DFT results

- H-saturated 3C-SiC(001) (2×1) surface, reaction SiCl2(g) + H* → SiHCl2* (insertion in a surface bond) at a surface Si atom, in-plane supercell area 1.52 nm²: HSE06-D3(BJ)//r2SCAN+rVV10 (remark: not checked against measurements) reactant adsorption energy (negative if bound) -0.67 eV, reaction energy relative to the separated reactants -1.91 eV
- H/Si0.5Ge0.5(100)-(2×1) at a coverage of one H on each dimer atom, etch step (*Ge)2(*SiH)Ge• + Cl2(g) → (*Ge)2(*SiH)GeCl + Cl(g) (the dangling bond taking Cl from Cl2), A_cell = 1.22 nm²: HSE06-D3(BJ)//r2SCAN+rVV10 (remark: not checked against measurements; one random arrangement of the alloy; without the halogen atom's spin-orbit coupling) E_ads of the reactant (negative if bound) -0.32 eV
- AlN (0001) surface, 2×2, Al adatoms, otherwise adsorbate-free, reaction N2H4(g) → NH2* + NH2* (dissociative adsorption; NH2 goes to the Al adatom and NH2 to the Al rest atom) at an adatom and the nearest rest atom (bare Al and bare Al), in-plane supercell area 1.00 nm²: r2SCAN+rVV10 (remark: not checked against measurements; an electron probably moves on adsorption; the surface has already gained unpaired spins) reactant adsorption energy (negative if bound) -2.10 eV
- Ge(111), with one H on each top Ge atom, etch step I(g) → I (on the site's own Ge), with none of the surface's bonds parted (the first reaction of I• near the Ge-Ge back bond of (*Ge)3GeI), 1.25 nm² cell: r2SCAN+rVV10 (remark: not checked against measurements; without the halogen atom's spin-orbit coupling) reactant adsorption energy before reaction (negative means binding) -0.55 eV
- α-cristobalite SiO2(101) with 4.9 single silanols per nm², reaction O-H* + Fe(iPr-amd)2 → O-Fe(iPr-amd)* + HiPr-amd (first ligand exchange; iPr-amd = N,N'-diisopropylacetamidinato), 1.63 nm² cell: RPBE//r2SCAN+rVV10 (remark: not checked against measurements) reactant adsorption energy (negative if bound) 0.70 eV, energy of the separated products relative to the separated reactants 0.19 eV, reaction energy from separated reactants to separated products, best site found 0.16 eV, E_rxn with the gaseous product still adsorbed, relative to the separated reactants 0.30 eV, E_des (product) -0.11 eV
- Si(100)-(2×1), with one H on each dimer atom, etch step (*Si)2(*SiH)Si• + HCl(g) → (*Si)2(*SiH)SiCl + H(g) (the dangling bond taking Cl from HCl), 1.18 nm² cell: HSE06-D3(BJ)//r2SCAN+rVV10 (remark: not checked against measurements) E_ads of the reactant (negative if bound) -0.27 eV, ΔE_rxn with reactants and products at infinite separation 0.28 eV, energy of reaction from infinitely separated reactants to surface-bound products prior to desorption 0.27 eV, energy required to desorb the volatile reaction product 0.00 eV
- clean GaAs (111)A substrate with the (2×2) surface structure, reaction CCl4(g) → CCl3* + Cl* (dissociative adsorption; CCl3 goes to the As atom and Cl to the Ga atom) at two bonded surface atoms (bare Ga and bare As), in-plane supercell area 1.66 nm²: rev-vdW-DF2//r2SCAN+rVV10 (remark: not checked against measurements) reactant adsorption energy (negative if bound) -0.35 eV, reaction energy relative to the separated reactants -0.65 eV
- β-Si3N4(0001) surface with 6.0 NH2/nm² and 6.0 NH/nm², reaction N-H* + Al2Me6 → N-Al2Me5* + CH4 (first ligand exchange), A_cell = 1.50 nm²: rev-vdW-DF2//r2SCAN+rVV10 (remark: not checked against measurements; a bond of the adsorbed molecule has already changed) E_ads before reaction (negative = bound) -1.03 eV
- chlorinated α-Al2O3(0001), with 5.1 terminal Cl and 5.1 bridging OH per nm², reaction O-H* + SiH2(NEt2)2 → O-SiH2(NEt2)* + HNEt2 (first ligand exchange), in-plane supercell area 1.37 nm²: r2SCAN+rVV10 (remark: not checked against measurements) reactant adsorption energy (negative if bound) -0.51 eV, energy of the separated products relative to the separated reactants 0.41 eV, reaction energy from separated reactants to separated products, best site found -0.32 eV, E_rxn with the gaseous product still adsorbed, relative to the separated reactants 0.06 eV, E_des (product) 0.35 eV
- hydroxylated wurtzite ZnO(0001) (5.6 bridging OH nm⁻²), reaction OH* + N2H4 → NHNH2* + H2O (surface group's replacement), in-plane supercell area 1.08 nm²: rev-vdW-DF2//r2SCAN+rVV10 (remark: not checked against measurements; a more strongly bound state lies off this path; the polar slab has an unscreened field) reactant adsorption energy (negative if bound) -1.42 eV
- hydroxylated bixbyite Y2O3(111), with 3.1 bridging OH per nm², reaction OH* + N2H4 → NHNH2* + H2O (surface group's replacement), 1.94 nm² cell: RPBE//r2SCAN+rVV10 (remark: not checked against measurements) E_ads before reaction (negative = bound) -0.54 eV, reaction energy with reactants and products at infinite separation 0.61 eV, overall reaction energy at the most favourable site found (isolated reactants → isolated products) 0.45 eV, net energy change for adsorption plus surface reaction, starting from separated reactants and excluding product desorption 0.31 eV, energy cost of releasing the product molecule from the surface into the gas phase 0.30 eV
- diamond(111), with one H on each top C atom, etch step (*C)3CH + CF3(g) → (*C)3C• + CHF3(g) (CF3• taking H), 0.88 nm² cell: RPBE//r2SCAN+rVV10 (remark: not checked against measurements) E_ads of the reactant (negative if bound) 0.07 eV, ΔE_rxn with reactants and products at infinite separation -0.32 eV, energy of reaction from infinitely separated reactants to surface-bound products prior to desorption -0.29 eV, energy required to desorb the volatile reaction product -0.02 eV
- H-covered InN(0001), reaction N2H4(g) + H* → N2H3* + H2(g) (exchange with a surface group; the molecule's H atom bonds to the surface group's H atom, and the rest of the molecule stays on the surface) at a surface In atom, H on three top atoms in four, 1.30 nm² cell: r2SCAN+rVV10 (remark: not checked against measurements; other bonds change too) reactant adsorption energy (negative if bound) -1.98 eV, energy of the separated products relative to the separated reactants -1.09 eV, E_rxn with the gaseous product still adsorbed, relative to the separated reactants -1.14 eV, E_des (product) 0.04 eV
- bare monoclinic HfO2(-111), reaction H2 → H* + H* (dissociative adsorption), A_cell = 1.31 nm²: rev-vdW-DF2//r2SCAN+rVV10 (remark: not checked against measurements) E_ads before reaction (negative = bound) -0.16 eV, reaction energy relative to the separated reactants 0.31 eV, reaction energy from separated reactants to product at the most stable site found 0.28 eV
- amorphous Ta2O5 with a surface OH density of 4.7 nm⁻², etch step *Ta + *OH + HF(g) → *Ta-F + H2O(g) (HF turning OH into H2O), site Ta initially bonded to O at 1.90, 1.90, 1.90, 2.04, 2.09 and 2.10 Å, 1.27 nm² cell: RPBE//r2SCAN+rVV10 (remark: not checked against measurements; one patch of a glass that a learned potential made; other bonds change too; the surface is metastable, as it has a lower form) E_ads of the reactant (negative if bound) -0.70 eV
- unfunctionalized a-InGaZnO4, reaction AlMe2(OiPr) → AlMe(OiPr)* + Me* (dissociative adsorption), A_cell = 1.16 nm²: HSE06-D3(BJ)//r2SCAN+rVV10 (remark: not checked against measurements; one patch of a glass that a learned potential made) E_ads before reaction (negative = bound) -3.41 eV, reaction energy relative to the separated reactants -3.10 eV, reaction energy from separated reactants to product at the most stable site found -4.56 eV